* Ir (Fm-3m), solute Mn on the (111) surface, unreconstructed, with the B step (close-packed, with a triangular microfacet), on the vicinal (332) surface with terraces 12.5 Å wide, one Mn per 8.1 Å of step, with Mn attached to the step as an adatom: r2SCAN+rVV10 on rescaled PBEsol geometries local magnetic moment on Mn 4.1 μ_B
* MoP (molybdenum phosphide) (P-6m2, hexagonal), Mn_i: optB86b-vdW on r2SCAN geometries local magnetic moment on Mn 0.73 μ_B
* CuAl2 (copper dialuminide) (I4/mcm, tetragonal), interstitial C paired with Mn substituting for Cu, θ phase structure, 96-site supercell, 3.99 Å apart, sharing 1 host neighbour, C beside 4 Al: DFT-r2SCAN (remark: the functionals find different magnetic states) local magnetic moment on Mn 2.73 μ_B, local magnetic moment on C 0.01 μ_B